First-principles data

We ran optB88-vdW on hexagonal W2AlC (P6_3/mmc) (-2.25% equibiaxial strain in (10-10)) and found that its average DOS within approximately ±0.2 eV of the Fermi level is 0.599 states/eV per atom, its E_strain is 15.89 meV atom⁻¹ and its mean in-plane stress σ_∥ (positive = tensile) is -8.958 GPa.
When tetragonal Mg4CuZn (I422) is calculated with r2SCAN+D4 (remark: doubtful), the average DOS within approximately ±0.2 eV of the Fermi level is 0.285 states/eV per atom.
We ran DFT-PBEsol on orthorhombic Sc3GeSe2 (Immm) and found that its average DOS within approximately ±0.2 eV of the Fermi level is 0.329 states/eV per atom.
When cubic RhSn2 (Fm-3m) (-2% equibiaxial strain in (001)) is calculated with hybrid DFT (HSE06), the average DOS within approximately ±0.2 eV of the Fermi level is 0.297 states/eV per atom, the Fermi velocity averaged over the Fermi surface is 10.00 10⁵ m/s, the E_strain is 9.428 meV atom⁻¹ and the mean in-plane stress σ_∥ (positive = tensile) is -3.367 GPa.
When orthorhombic Sc3AlO (Pmmm) is calculated with HISS, the average DOS within approximately ±0.2 eV of the Fermi level is 0.396 states/eV per atom.
When hexagonal WN (P-62m) is calculated with hybrid DFT (HSE06), the average DOS within approximately ±0.2 eV of the Fermi level is 0.627 states/eV per atom.
When HfTiCSi (Pmn21) is calculated with hybrid DFT (HSE06), the average DOS within approximately ±0.2 eV of the Fermi level is 0.269 states/eV per atom.
We ran WC on orthorhombic Zr3B4 (Immm) (lattice fixed to that of Ti3B4) and found that its average DOS within approximately ±0.2 eV of the Fermi level is 0.399 states/eV per atom.
When trigonal TaTi4CN4 (P3m1) is calculated with mBEEF (remark: doubtful: the run may have ended in a false, metastable or unconverged electronic or spin state), the average DOS within approximately ±0.2 eV of the Fermi level is 0.366 states/eV per atom, the DOS spin polarization near E_F is 38.82 % and the maximum site-projected spin moment is 0.782 μB.
We ran LAK on hexagonal Mg3Pd2AuGa3 (P-62m) and found that its average DOS within approximately ±0.2 eV of the Fermi level is 0.307 states/eV per atom.
When WSi3C4 (Amm2) (-3% biaxial strain in the (001) plane) is calculated with DFT-PBEsol, the average DOS within approximately ±0.2 eV of the Fermi level is 0.301 states/eV per atom, the E_strain is 19.40 meV atom⁻¹ and the mean in-plane stress σ_∥ (positive = tensile) is -10.12 GPa.
When PtTe2 (P-3m1) (+0.75% shear strain between [1-100] and [11-20]) is calculated with vdW-DF3-opt2, the average DOS within approximately ±0.2 eV of the Fermi level is 0.425 states/eV per atom, the Fermi velocity averaged over the Fermi surface is 5.552 10⁵ m/s, the E_strain is 0.228 meV atom⁻¹ and the τ_shear is 0.387 GPa.